Simulation summary

Calculations on Ag3TeSe2 (No. 12) with r2SCAN+rVV10 yield a ρλ along the worst axis of 86.5 ×10⁻¹⁶ Ω m². With DFT (r2SCAN), we obtain for Lu2CoGa3 (No. 164) a Bader partial charge averaged over Lu sites of 1.53 e, a Bader partial charge averaged over Co sites of -0.77 e and a Bader partial charge averaged over Ga sites of -0.76 e. With r2SCAN+rVV10, we obtain for AuTeCl (No. 14) a calculated smallest valence-to-conduction band separation at the same k-point of 1.21 eV and a calculated band gap including spin-orbit coupling of 1.06 eV. With DFT (r2SCAN), we obtain for Zr12In3Sb (No. 47) a density of states at the Fermi level of 0.96 per eV per atom. With DFT (r2SCAN), we obtain for Co9Ge4B2 (I-42m) an avg. Bader vol. (Co) of 10.4 Å³, an avg. Bader vol. (Ge) of 13.2 Å³ and an avg. Bader vol. (B) of 7.0 Å³. With hybrid DFT (HSE06), we obtain for Ca2ScNbO6 (No. 12) a calculated band gap of 4.68 eV. With DFT (r2SCAN), we obtain for β-CaB4O7 an electron effective mass me* along the a direction of 1.5 m_0, an electron effective mass along [001] of 2.2 m_0 and an electron effective mass along the b axis of 4.1 m_0. Calculations on PdAg2Zn (No. 123) with DFT (r2SCAN) yield a rigidity modulus of 46.3 GPa, a modulus of elasticity in tension of 124 GPa, a Poisson ratio (ν) of 0.34, a density of 10.3 g/cm3, a bulk modulus (K) of 128 GPa and a universal anisotropy index A^U of 0.83. With DFT (r2SCAN), we obtain for Sr3Ir2In3 (No. 12) a Bader partial charge averaged over Sr sites of 1.33 e, a Bader partial charge averaged over Ir sites of -1.17 e and a Bader partial charge averaged over In sites of -0.55 e. With r2SCAN+rVV10, we obtain for Fr2PbBi2 (C2/m) an avg. Bader vol. (Fr) of 45.3 Å³, an avg. Bader vol. (Pb) of 38.1 Å³ and an avg. Bader vol. (Bi) of 48.0 Å³. With r2SCAN+U, we obtain for CaNi(SO4)2 (No. 12) a maximum integrated spin magnetization within an atomic sphere of 1.73 Bohr magnetons. With DFT (r2SCAN), we obtain for CaLaAl4 (F-43m) a rigidity modulus of 41.4 GPa, a modulus of elasticity in tension of 102 GPa, a Poisson ratio (ν) of 0.24, a density of 3.63 g/cm3, a bulk modulus (K) of 64.6 GPa and a universal anisotropy index A^U of 0.01. Calculations on Ca2BrCl3 (No. 12) with r2SCAN+rVV10 yield an electron effective mass along the b axis of 0.80 m_0, an electron effective mass at 20° from the normal to the bc plane of 0.91 m_0 and an effective mass mn* for electrons 20° away from the c axis of 1.1 m_0. Calculations on Pt3GeBi2 (Cmcm) with DFT (r2SCAN) yield a real part of the dielectric function at 633 nm of -13 and a dielectric loss factor ε″ at 633 nm wavelength of 19. Calculations on MnNi9Si2 (No. 123) with DFT (r2SCAN) yield a L* (CIELAB colour) of 84, a CIELAB a* of 0.00, a CIELAB b* (+ yellow, − blue) of 3 and a CIELAB chroma of 3. Calculations on Ca2PtAl3 (R-3m) with DFT (r2SCAN) yield a ρλ along the worst axis of 15.0 ×10⁻¹⁶ Ω m².